## AuGeP [Cc]
diffusion Monte Carlo on cohesion (with LDA's fixed nodes) results
atomisation energy per atom calculated with diffusion QMC: 3.59 eV per atom

## Al2CO (aluminum monoxycarbide) [Pna21]
diffusion Monte Carlo on cohesion (with LDA's fixed nodes) results
atomisation energy per atom calculated with diffusion QMC: 5.84 eV per atom

## Ba3NF3 [P21/m]
diffusion Monte Carlo on cohesion (with LDA's fixed nodes) results
atomisation energy per atom calculated with diffusion QMC: 4.76 eV per atom

## BaAl(BO3)F2 (BABF) [P63/m]
diffusion Monte Carlo on cohesion (with LDA's fixed nodes) results
atomisation energy per atom calculated with diffusion QMC: 6.15 eV per atom

## Be8SiC5 [P-4m2]
diffusion Monte Carlo on cohesion (with LDA's fixed nodes) results
atomisation energy per atom calculated with diffusion QMC: 5.23 eV per atom

## YSc3O6 [P21/m]
diffusion Monte Carlo on cohesion (with LDA's fixed nodes) results
atomisation energy per atom calculated with diffusion QMC: 7.12 eV per atom

## BeS (beryllium sulfide) [P63mc]
diffusion Monte Carlo on cohesion (with LDA's fixed nodes) results
atomisation energy per atom calculated with diffusion QMC: 4.40 eV per atom
experimental value: BeS (F-43m): cohesive energy = 199.7 kcal/mol

## TeO3 [R-3c]
diffusion Monte Carlo on cohesion (with LDA's fixed nodes) results
atomisation energy per atom calculated with diffusion QMC: 3.25 eV per atom

## Sc4C3 [I-43d]
diffusion Monte Carlo on cohesion (with LDA's fixed nodes) results
atomisation energy per atom calculated with diffusion QMC: 5.97 eV per atom

## Ca5As8 [C2/m]
diffusion Monte Carlo on cohesion (with LDA's fixed nodes) results
atomisation energy per atom calculated with diffusion QMC: 3.43 eV per atom

## NaCl-type barium oxide
diffusion Monte Carlo on cohesion (with LDA's fixed nodes) results
atomisation energy per atom calculated with diffusion QMC: 5.12 eV per atom
experimental value: cohesive energy = 983 kJ/mol (298 K, standard enthalpy of atomisation)

## NaSbBrF3 [R32]
diffusion Monte Carlo on cohesion (with LDA's fixed nodes) results
atomisation energy per atom calculated with diffusion QMC: 3.48 eV per atom